Calculated properties

interfacial Ti in the Cu(111)/Al$_{2}$O$_{3}$(0001) coincidence interface (alpha polymorph of Al$_{2}$O$_{3}$, Al-terminated), most stable site, one solute atom per 0.72 nm², matched at 13:4 surface cells, rotated by 13.9°, Al2O3 strained by -4.2% and -4.2%
functional: r²SCAN
remark: an idealized interface, with no sites tried inside the Al2O3
shortest Ti-O distance from the solute: 1.91 Å
shortest Ti-Cu distance from the solute: 2.37 Å
Bader charge of the Ti solute: 1.75 e
Hirshfeld magnetic moment of the Ti solute: 0.50 μB
Voronoi volume of the Ti solute: 11.7 Å³

Al$_{3}$Sc(111)/O-terminated α-quartz SiO$_{2}$(0001) coincidence interface with Ti substituted on Al sites, most stable site, one solute atom per 0.87 nm², matched at 3:4 surface cells, rotated by 30°, SiO2 strained by 1.7% and 1.7%
functional: r²SCAN
remark: an idealized interface, with no sites tried inside the SiO2; the partner has distorted; a lower structure may exist
shortest Ti-O distance from the solute: 2.14 Å
shortest Ti-Al distance from the solute: 2.76 Å
shortest Ti-Si distance from the solute: 2.88 Å
Hirshfeld magnetic moment of the Ti solute: 1.60 μB
Voronoi volume of the Ti solute: 17.9 Å³